Simulation summary

[PBEsol] stishovite (silica) (space group P4_2/mnm, tetragonal): relative energy E_rel (reference: Pa-3 structure) = -349.7 meV/atom
[LDA] body-centered cubic gallium (space group Im-3m, cubic) (remark: doubtful: it includes the strain energy of another functional's geometry): relative energy E_rel (reference: Pa-3 structure) = 0.39 meV/atom
[HSE06+D3] carbon dioxide phase III: relative energy E_rel (reference: Pa-3 structure) = 6.98 meV/atom
[TPSS] zinc peroxide (ZnO2) (space group P4_2/mnm, tetragonal) (remark: doubtful: it includes the strain energy of another functional's geometry): relative energy E_rel (reference: Pa-3 structure) = 530.2 meV/atom
[RPA@r2SCAN] MoO2 (space group Fm-3m): relative energy E_rel (reference: Pa-3 structure) = -99.01 meV/atom
[r²SCAN] MgSe2 (space group P6_3/mmc, hexagonal) (remark: doubtful: it includes the strain energy of another functional's geometry): relative energy E_rel (reference: Pa-3 structure) = 635.6 meV/atom
[TM] carbon disulfide (CS2) (space group P6_3/mmc, hexagonal) (remark: doubtful: it includes the strain energy of another functional's geometry): relative energy E_rel (reference: Pa-3 structure) = 1367 meV/atom
[r2SCAN+rVV10] CTe2 (space group Pbcn): relative energy E_rel (reference: Pa-3 structure) = 1.07 meV/atom